the lithium palladium hydride LiPd2H4 in No. 63 was studied in DFT (r2SCAN), where its B_0 equals 86 GPa. K2LiTaSe2S2 in No. 42 was studied in r2SCAN+rVV10, where its B_0 equals 24 GPa.